formula	case	functional	remark	adsorption energy (negative if bound) [eV]
BMe3 adsorbed on α-cristobalite SiO2(101) with 4.9 single silanols per nm²	coverage 0.61 per nm², intact	r2SCAN+rVV10	this method missed its lab check	-0.42